Relaxed structures from a DFT study of an N vacancy near the interface of SiO2 on GaN(1-100)

They can include metastable forms and reference structures, such as a clean host or a free molecule. Learned potentials proposed many of the starting structures, and made any amorphous part.

A reaction's end (Ga80H6N79O70Si35, charge +1), relaxed in HSE06:
270
Lattice="12.7344 0 0 0 10.3688 0 -0.7418 0.9081 25.2844" pbc="T T T"
N 10.899 4.682 0.438
Ga 10.9 2.703 0.604
N 4.571 4.801 0.632
Ga 1.388 8.016 0.604
N 10.849 9.864 0.646
N 1.455 10.008 0.615
Ga 1.397 2.766 0.709
N 7.721 4.578 0.717
N 1.39 4.717 0.689
Ga 10.929 7.914 0.679
Ga 7.733 7.985 0.716
Ga 4.587 2.844 0.814
Ga 4.547 8.02 0.814
N 4.616 9.976 0.844
Ga 7.726 2.662 0.946
N 7.691 9.953 0.92
Ga 12.512 0.206 1.506
Ga 12.481 5.395 1.49
N 12.502 2.155 1.587
Ga 9.339 5.332 1.563
Ga 2.965 5.445 1.6
N 9.34 7.281 1.647
N 12.55 7.347 1.604
Ga 2.979 0.245 1.703
Ga 9.343 0.179 1.726
N 9.398 2.124 1.733
N 2.977 2.196 1.697
Ga 6.167 5.388 1.659
N 6.152 7.331 1.703
N 2.912 7.386 1.68
Ga 6.14 0.232 1.848
N 6.108 2.171 1.843
Ga 12.497 2.783 3.424
N 9.339 4.738 3.437
N 12.493 4.747 3.368
N 2.959 4.77 3.445
Ga 12.524 7.968 3.439
N 12.513 9.932 3.386
Ga 2.955 2.813 3.511
Ga 9.36 2.784 3.525
N 6.143 4.764 3.506
Ga 9.342 7.934 3.482
Ga 2.927 7.981 3.51
Ga 6.145 7.959 3.537
N 2.951 9.939 3.511
N 9.341 9.892 3.532
Ga 6.139 2.814 3.613
N 6.136 9.909 3.623
Ga 1.338 0.203 4.378
Ga 10.95 0.181 4.387
N 10.947 2.139 4.418
N 1.343 2.16 4.386
Ga 1.34 5.382 4.351
Ga 4.533 5.4 4.407
Ga 7.758 5.382 4.401
Ga 10.936 5.379 4.362
N 1.345 7.333 4.433
N 4.523 7.345 4.442
N 7.752 7.327 4.437
N 10.949 7.329 4.41
Ga 4.524 0.203 4.463
Ga 7.758 0.188 4.455
N 7.764 2.148 4.457
N 4.527 2.158 4.462
Ga 1.342 2.776 6.221
Ga 10.923 2.785 6.237
N 1.342 4.734 6.208
N 10.922 4.742 6.22
N 4.537 4.75 6.25
N 1.344 9.916 6.224
N 10.929 9.914 6.234
Ga 4.533 2.795 6.269
Ga 7.751 2.792 6.272
N 7.747 4.747 6.255
Ga 1.349 7.962 6.267
Ga 4.518 7.968 6.28
Ga 7.742 7.969 6.266
Ga 10.942 7.961 6.251
N 4.523 9.917 6.283
N 7.742 9.921 6.284
N 2.936 2.129 7.138
Ga 2.922 5.376 7.147
N 12.493 2.129 7.154
N 6.145 2.156 7.166
N 9.338 2.155 7.194
Ga 6.14 5.385 7.15
Ga 9.347 5.38 7.167
Ga 12.506 5.371 7.17
N 2.925 7.327 7.234
N 6.128 7.335 7.179
N 9.347 7.332 7.179
N 12.518 7.321 7.239
Ga 2.922 10.542 7.167
Ga 12.507 10.54 7.166
Ga 6.128 10.566 7.151
Ga 9.345 10.566 7.156
Ga 2.936 2.768 8.947
Ga -0.252 2.771 8.968
Ga 6.139 2.807 8.98
Ga 9.326 2.806 9.019
N -0.256 4.729 9.016
N 2.94 4.726 8.974
N 6.139 4.762 9.01
N 9.344 4.758 9.034
Ga 6.113 7.983 8.999
Ga 9.349 7.985 8.995
N -0.239 9.877 9.006
N 2.922 9.88 9.005
N 6.116 9.93 8.979
N 9.326 9.939 8.998
Ga -0.197 7.919 9.097
Ga 2.904 7.927 9.097
N 1.343 2.072 9.811
N 4.547 2.149 9.862
N 7.715 2.191 9.948
Ga 4.514 5.409 9.867
Ga 7.74 5.389 9.906
N 7.735 7.337 9.88
Ga 1.345 10.512 9.923
Ga 4.518 10.555 9.884
Ga 7.705 10.603 9.85
Ga 10.92 10.575 9.903
N 10.905 2.172 9.956
Ga 10.931 5.387 9.991
N 10.915 7.335 10
N 4.529 7.354 10.002
Ga 1.353 5.195 10.053
N 1.364 7.216 10.192
Ga 1.346 2.995 11.504
Ga 4.513 2.811 11.649
Ga 7.721 8.054 11.642
N 4.54 4.788 11.692
N 4.503 9.966 11.717
N 7.674 9.986 11.658
N 10.906 9.959 11.736
Ga 7.684 2.795 11.796
Ga 10.92 2.849 11.777
N 7.735 4.747 11.797
Ga 10.893 8.026 11.795
Ga 4.564 8.051 11.829
N 1.328 9.858 11.759
N 10.831 4.805 11.877
Ga 1.322 7.943 12.05
N 2.883 2.227 12.455
H 1.284 5.407 12.453
N -0.169 2.18 12.575
N 9.309 2.152 12.639
Ga 6.149 5.377 12.631
N 6.217 7.325 12.629
Ga 9.278 10.596 12.566
N 6.066 2.148 12.729
Ga 9.211 5.487 12.739
N 9.253 7.449 12.688
Ga -0.228 10.577 12.655
Ga 2.901 10.602 12.666
Ga 6.098 10.553 12.66
Ga 3.336 5.513 12.95
H 1.284 5.799 13.113
N 12.318 7.365 13.053
N 3.132 7.428 13.152
Ga 11.774 5.51 13.417
H 9.328 2.386 13.631
Si 2.853 2.784 14.108
Si 0.06 2.717 14.212
O 2.789 4.38 14.163
O 5.857 4.433 14.165
O 6.06 9.538 14.175
O 9.02 9.831 14.169
H 2.855 10.301 14.157
Si 5.708 2.845 14.326
O -0.02 4.312 14.317
Si 6.335 7.973 14.27
Si 9.134 8.25 14.283
O -0.263 9.751 14.29
O 9.983 5.229 14.527
Si 12.056 8.25 14.592
O 1.499 2.198 14.75
O 4.236 2.307 14.767
Si 3.62 7.619 14.919
O 7.783 7.596 14.916
O 5.168 7.117 14.989
O 10.515 7.94 15.031
O 11.639 1.976 15.055
O 6.609 2.236 15.482
O 3.699 9.044 15.689
O 2.763 6.574 15.792
O 0.071 7.508 15.804
O 8.165 4.145 16.088
Si 9.629 4.803 16.122
Si 11.507 2.335 16.626
Si 7.436 2.843 16.717
O 10.654 3.693 16.661
O 8.417 1.623 17.015
O 0.217 2.64 17.254
O 9.638 5.933 17.259
Si 3.901 9.247 17.304
O 10.869 1.103 17.436
Si 2.737 6.502 17.431
Si 0.07 7.698 17.428
O 0.417 9.256 17.637
O 2.808 10.374 17.688
O 1.209 6.663 17.925
O 3.614 7.769 17.915
O 3.377 5.161 18.025
O 5.304 9.673 17.99
O 6.64 3.237 18.054
Si 9.42 1.146 18.157
O 11.451 7.414 18.226
Si 1.482 10.035 18.555
Si 10.112 6.626 18.654
O 9.007 10.086 18.692
Si 0.537 2.517 18.838
O 8.903 7.579 19.119
O 0.874 0.99 19.202
O 4.349 3.01 19.192
O 1.768 3.448 19.155
O 9.459 2.27 19.318
Si 3.196 4.12 19.258
Si 5.914 2.726 19.415
O 6.13 1.155 19.647
Si 5.662 9.983 19.568
O 11.996 3.007 19.676
O 1.922 9.002 19.685
Si 8.562 8.999 19.793
O 10.463 5.697 19.946
O 6.959 9.116 20.042
Si 10.668 2.447 20.392
O 4.343 9.754 20.507
O 6.49 3.474 20.727
O 3.232 4.821 20.696
O 10.991 0.977 20.936
Si 3.002 8.877 20.866
O 3.514 7.375 20.973
O 9.474 9.203 21.124
O 8.237 5.379 21.186
O 5.58 5.867 21.248
Si 9.831 5.131 21.34
O 10.18 3.554 21.45
Si 3.983 5.963 21.518
Si 6.773 4.822 21.565
O 12.09 9.021 21.755
Si 10.764 9.973 21.757
O 2.093 9.212 22.144
O 10.399 5.782 22.738
Si 0.605 9.309 22.787
O 3.527 5.788 23.074
O 0.309 10.883 23.131
O 6.764 4.664 23.18
O 10.519 10.446 23.271
O 8.204 11.007 23.845
O 2.621 0.873 23.874
O 5.419 11.034 23.907
O 8.293 6.595 23.979
Si 9.898 6.459 24.134
O 0.573 8.433 24.139
O 5.645 6.782 24.154
Si 9.736 1.015 24.287
Si 1.091 1.278 24.285
Si 6.925 5.834 24.276
O 10.069 2.58 24.376
O 0.785 2.838 24.388
Si 4.051 6.588 24.37
O 10.457 7.917 24.4
Si 4.027 1.271 24.521
O 3.487 8.063 24.531
H 7.036 8.697 24.487
Si 6.851 1.133 24.56
O 4.077 2.862 24.56
O 6.935 2.705 24.671
H 0.676 5.952 25.005

A reaction's end (Ga80H6N79O70Si35, charge +1), relaxed in HSE06:
270
Lattice="12.7344 0 0 0 10.3688 0 -0.7418 0.9081 25.2844" pbc="T T T"
N 10.904 4.705 0.423
Ga 10.915 2.731 0.592
N 4.583 4.835 0.637
Ga 10.944 7.938 0.649
Ga 1.402 8.047 0.604
N 10.863 9.892 0.644
N 1.472 10.037 0.605
Ga 1.415 2.796 0.686
N 7.725 4.617 0.709
N 1.406 4.749 0.674
Ga 7.747 8.02 0.695
Ga 4.603 2.878 0.802
Ga 4.559 8.055 0.797
N 4.63 10.01 0.828
Ga 7.74 2.7 0.935
N 7.707 9.987 0.906
Ga 12.53 0.241 1.491
Ga 9.351 5.367 1.544
Ga 12.493 5.428 1.468
N 12.521 2.191 1.575
Ga 6.18 5.428 1.65
Ga 2.978 5.482 1.592
N 9.353 7.315 1.626
N 12.56 7.379 1.591
Ga 9.357 0.215 1.715
Ga 2.996 0.283 1.687
N 2.991 2.234 1.687
N 9.413 2.16 1.723
N 2.929 7.423 1.674
N 6.167 7.371 1.685
Ga 6.156 0.269 1.83
N 6.123 2.208 1.833
Ga 12.522 2.827 3.41
N 2.984 4.814 3.439
N 9.365 4.779 3.423
N 12.52 4.79 3.354
Ga 12.544 8.012 3.419
N 12.54 9.976 3.376
Ga 9.383 2.826 3.513
Ga 2.98 2.857 3.499
N 6.168 4.805 3.495
Ga 2.954 8.029 3.496
Ga 6.17 8.004 3.515
Ga 9.362 7.975 3.457
N 9.364 9.934 3.522
N 2.978 9.986 3.501
Ga 6.162 2.856 3.601
N 6.161 9.953 3.608
Ga 1.366 5.435 4.333
Ga 10.962 5.424 4.342
Ga 7.782 0.232 4.443
Ga 10.974 0.228 4.37
Ga 1.365 0.254 4.363
Ga 4.553 0.252 4.449
N 1.369 2.211 4.381
N 7.787 2.192 4.447
N 10.972 2.186 4.409
Ga 4.564 5.448 4.39
Ga 7.784 5.427 4.383
N 1.369 7.386 4.415
N 4.553 7.392 4.424
N 7.775 7.371 4.418
N 10.969 7.373 4.386
N 4.55 2.207 4.458
Ga 1.377 2.843 6.21
Ga 10.95 2.835 6.226
N 1.384 4.8 6.201
N 4.582 4.801 6.237
N 7.782 4.792 6.231
N 10.961 4.792 6.21
Ga 1.386 8.026 6.241
Ga 7.772 8.017 6.246
Ga 10.965 8.015 6.217
N 1.382 9.982 6.215
N 10.963 9.97 6.22
Ga 4.569 2.847 6.266
Ga 7.78 2.837 6.262
Ga 4.565 8.027 6.255
N 4.561 9.977 6.272
N 7.773 9.968 6.273
N 2.963 2.208 7.149
Ga -0.196 5.435 7.141
Ga 2.982 5.44 7.114
Ga 6.187 5.438 7.139
Ga 9.375 5.429 7.143
Ga -0.196 10.619 7.141
Ga 2.964 10.622 7.147
Ga 9.375 10.61 7.147
N -0.205 2.207 7.152
N 6.177 2.205 7.165
N 9.369 2.198 7.183
N -0.188 7.383 7.193
N 2.971 7.391 7.201
N 6.163 7.388 7.168
N 9.379 7.38 7.152
Ga 6.167 10.615 7.153
Ga -0.215 2.836 8.969
Ga 2.974 2.832 8.966
Ga 9.351 2.838 9.013
Ga 6.183 2.855 8.983
N -0.162 4.804 9.037
N 2.999 4.798 8.974
N 6.198 4.809 8.986
N 9.384 4.788 8.991
Ga -0.192 8.04 9.022
Ga 6.164 8.03 8.997
Ga 9.38 8.023 8.973
Ga 2.993 8.053 9.038
N -0.202 9.978 8.979
N 2.984 9.988 8.986
N 6.162 9.979 8.983
N 9.364 9.978 8.987
N 1.37 2.153 9.833
Ga 1.449 5.551 9.797
N 4.581 2.21 9.868
N 10.944 2.203 9.939
Ga 7.799 5.418 9.918
Ga 4.605 5.46 9.876
N 7.782 7.371 9.862
N 10.966 7.36 9.937
Ga 1.393 10.548 9.914
Ga 4.576 10.62 9.898
Ga 7.752 10.636 9.871
Ga 10.954 10.608 9.899
N 7.748 2.223 9.957
Ga 10.949 5.414 9.95
N 4.568 7.411 9.996
N 1.393 7.46 10.036
H 2.096 5.636 11.439
Ga 1.262 2.703 11.623
Ga 7.801 8.061 11.639
Ga 4.557 2.86 11.663
H 0.724 4.296 11.722
N 4.66 4.811 11.687
N 10.954 9.919 11.71
N 4.561 10.018 11.728
N 7.732 10.002 11.678
Ga 7.706 2.84 11.817
Ga 10.909 2.821 11.774
N 7.816 4.779 11.775
N 10.866 4.775 11.803
Ga 10.967 7.978 11.752
Ga 4.638 8.099 11.846
N 1.409 9.924 11.76
Ga 1.452 8 12
N 2.905 2.267 12.466
N -0.235 2.048 12.642
N 9.319 2.136 12.648
Ga 6.23 5.421 12.642
Ga 3.209 5.593 12.641
N 6.29 7.371 12.618
N 9.342 7.418 12.643
Ga 9.341 10.574 12.592
Ga -0.211 10.472 12.689
Ga 2.978 10.634 12.719
Ga 6.157 10.593 12.687
N 6.074 2.187 12.763
Ga 9.314 5.443 12.819
Ga 12.35 5.311 12.878
N -0.189 7.233 12.891
N 3.19 7.475 13.143
H 9.362 2.407 13.631
O 2.448 4.538 13.85
Si 2.768 2.982 14.059
O 6.064 4.495 14.188
O -0.149 9.524 14.242
O 6.14 9.571 14.195
O 9.238 9.766 14.19
H 2.963 10.381 14.22
Si -0.031 2.666 14.266
Si 5.726 2.948 14.348
O -0.328 4.238 14.297
Si 6.423 8.004 14.267
Si 9.266 8.175 14.252
Si 12.202 8.005 14.516
O 9.471 5.048 14.589
O 1.478 2.313 14.758
O 4.17 2.697 14.76
Si 3.696 7.529 14.924
O 7.875 7.621 14.891
O 10.652 7.708 14.911
O 5.269 7.126 14.971
O 11.632 1.803 15.09
O 6.481 2.19 15.523
O 3.707 8.948 15.719
O 2.941 6.42 15.826
O 0.201 7.305 15.752
Si 9.349 4.689 16.157
O 10.36 3.494 16.548
O 7.878 4.122 16.46
Si 11.332 2.239 16.618
Si 7.224 2.72 16.856
O 8.217 1.496 17.114
O -0.001 2.677 17.269
O 9.608 5.83 17.265
Si 3.909 9.16 17.334
O 10.726 0.992 17.43
Si 0.13 7.526 17.377
Si 2.834 6.378 17.467
O 0.433 9.103 17.563
O 2.799 10.278 17.696
O 1.288 6.53 17.908
O 3.652 7.683 17.964
O 5.298 9.618 18.038
O 3.45 5.053 18.142
Si 9.306 1.087 18.202
O 6.348 3.001 18.16
O 11.508 7.225 18.166
Si 1.433 9.945 18.501
Si 10.124 6.525 18.626
Si 0.43 2.465 18.813
O 8.933 10.056 18.825
O 0.774 0.915 19.062
O 1.678 3.394 19.075
O 8.967 7.537 19.107
O 9.408 2.264 19.308
Si 3.113 4 19.344
O 4.182 2.808 19.44
Si 5.763 2.551 19.588
Si 5.636 9.835 19.638
O 1.835 8.961 19.688
O 11.961 2.923 19.764
O 6.066 1.002 19.863
O 10.428 5.61 19.946
Si 8.54 8.894 19.852
O 6.927 8.942 20.084
Si 10.59 2.395 20.415
O 4.301 9.572 20.535
O 6.412 3.375 20.823
O 3.082 4.696 20.791
O 10.863 0.906 20.938
O 3.341 7.239 20.948
Si 2.917 8.77 20.856
O 8.161 5.325 21.164
O 5.467 5.771 21.228
O 9.427 9.085 21.207
Si 9.761 5.077 21.332
O 10.093 3.497 21.476
Si 3.873 5.867 21.535
Si 6.698 4.772 21.573
O 12.059 8.998 21.775
Si 10.707 9.912 21.787
O 2.056 9.162 22.15
O 10.341 5.755 22.719
Si 0.577 9.299 22.794
O 3.492 5.77 23.117
O 0.314 10.883 23.123
O 6.723 4.692 23.194
O 10.525 10.428 23.3
O 8.219 11.043 23.833
O 2.635 0.893 23.852
O 5.434 11.07 23.894
O 8.281 6.627 23.969
Si 9.886 6.468 24.109
O 5.633 6.823 24.142
O 0.549 8.439 24.156
Si 9.752 1.037 24.284
Si 1.104 1.293 24.264
Si 6.912 5.873 24.267
O 10.098 2.598 24.37
O 0.798 2.854 24.372
Si 4.043 6.612 24.37
O 10.461 7.92 24.378
Si 6.866 1.169 24.546
Si 4.038 1.302 24.502
O 4.084 2.893 24.549
O 3.473 8.086 24.525
H 7.043 8.736 24.465
O 6.955 2.739 24.664
H 0.696 5.992 24.993
